Q: What does DFT-r2SCAN give for Ta3NbV2C6 (P4mm)?
A: The length of lattice vector a is 3.105 Å and the length of lattice vector c is 13.10 Å.

Task: estimate the r2SCAN+rVV10 result for Cr incorporated on the Mo sublattice (Cr_Mo) in WMoSSe3 (P-6m2) (1 in 6).
Answer: calculated largest energy gap near the Fermi level 0.691 eV and calculated energy separation between the highest filled and lowest empty states 0.691 eV

Task: estimate the DFT-HSE06 result for a (11-20)-oriented PdCo2NiGe2 surface (P3m1) (6.0 Å film) (remark: doubtful: it includes the strain energy of another functional's geometry).
Answer: surface energy σ 1.0 J m⁻²

Q: What does DFT-r2SCAN give for Zn substituting for Al (8-fold site) in Y3ScAl4 (P4/mmm) (1 in 16)?
A: The length of lattice vector a is 3.539 Å, the length of lattice vector c is 14.22 Å, the mean dopant-site bond length (CN = 8) is 3.084 Å and the per-atom volume change ΔV/V_0 is -0.309 %.